Q: What does HSE06 on r²SCAN geometries give for an O atom (bonded to 1 In, 1 Ga and 1 Zn; 2.54 Å from the defect) at an O vacancy (charge 0; the missing O was bonded to 1 Ga and 2 Zn; nearest metals Zn at 1.6 Å, Ga at 1.7 Å, Zn at 1.8 Å, Zn at 2.7 Å and Zn at 3.3 Å) in amorphous InGaZnO4 (remark: such values missed their lab check; a learned potential made the glass)?
A: The quadrupole coupling C_Q of ¹⁷O is 4.55 MHz.